DFT (r2SCAN) gives Ba₂ScBiO₆ (R3̄, No. 148) (biaxially strained by -1% in the (0001) plane) (remark: doubtful) a strain energy of 2.848 meV atom⁻¹ and a mean in-plane stress (negative in compression) of -2.853 GPa.
HSE06+D3(BJ) gives NbTiSSe₃ (P3m1, No. 156) (remark: without LO-TO splitting) a highest-frequency Γ mode without LO–TO splitting of 401 cm^-1.